Simulation summary

Q: What does r2SCAN+D3(BJ) give for monoclinic Nb2Mo3Se10 in Cm (at p = 2 GPa) (remark: doubtful: the average over energy may be far from the value at the Fermi level itself, and can even change the other way)?
A: The N(E) within ~0.4 eV of E_F is 0.269 states/eV per atom.

Task: estimate the r2SCAN result for orthorhombic C10H6As4O4 in Fmmm ((001) plane strained biaxially by +2.4%, remaining dimensions unchanged).
Answer: N(E) within ~0.4 eV of E_F 0.049 states/eV per atom

Task: estimate the optB88-vdW result for rhombohedral La3Pt7Pd2 in R-3m.
Answer: N(E) within ~0.4 eV of E_F 0.627 states/eV per atom

Experiment gives unstrained AlMn (τ, P4/mmm) an ordered moment of 1.94 μB (for Mn).
Task: estimate the r2SCAN result for tetragonal AlMn in P4/mmm (ε_biax = +1.2% in the (001) plane) (remark: not the ground state).
Answer: N(E) within ~0.4 eV of E_F 1.167 states/eV per atom and maximum spin magnetic moment on a single atom 2.715 Bohr magnetons

Task: estimate the rVV10 result for monoclinic NbHfPt2Se8 in C2/m (in the NbHfPt2S8 lattice).
Answer: N(E) within ~0.4 eV of E_F 0.332 states/eV per atom

Task: estimate the r2SCAN result for tetragonal SrCu4Sn2 in I4/mcm (ε_biax = +2.4% in the (001) plane).
Answer: N(E) within ~0.4 eV of E_F 0.298 states/eV per atom and half-trace of the in-plane stress tensor (compression negative) 3.618 GPa

Q: What does PBEsol give for monoclinic Ti6C3S2 in C2/m?
A: The N(E) within ~0.4 eV of E_F is 0.499 states/eV per atom.

Task: estimate the HSE06 result for orthorhombic Zr2TiV6Mn3 in Immm (+1% axial strain along [001] at fixed cross-section).
Answer: N(E) within ~0.4 eV of E_F 0.666 states/eV per atom, E_strain 1.472 meV per atom and axial stress under uniaxial loading (tensile positive) 3.263 GPa

Task: estimate the BEEF-vdW result for monoclinic Hf2NbSnS8 in P2/m.
Answer: N(E) within ~0.4 eV of E_F 0.291 states/eV per atom

Task: estimate the PBEsol result for monoclinic HfZrV2C2N2 in C2/m (remark: doubtful).
Answer: N(E) within ~0.4 eV of E_F 0.527 states/eV per atom, spin polarisation near the Fermi level -0.31 % and maximum spin magnetic moment on a single atom 0.862 Bohr magnetons

Task: estimate the r2SCAN result for monoclinic PtNiGe2 in Pm.
Answer: N(E) within ~0.4 eV of E_F 0.301 states/eV per atom

Q: What does r2SCAN give for Ti3Ru4Ir2Al3 in P-3m1 (remark: doubtful: the average over energy may be far from the value at the Fermi level itself, and can even change the other way)?
A: The N(E) within ~0.4 eV of E_F is 0.479 states/eV per atom.